Simulation summary

When carbon at the [11̄0] tilt Σ11 (113) symmetric coincidence-site-lattice grain boundary in FCC Cu (one impurity atom per 0.85 nm²) is calculated with RPBE (remark: the same calculation in r2SCAN missed its lab check), the E_seg at the most stable segregation site, relative to an interstitial site in bulk Cu (negative if bound) is -0.54 eV.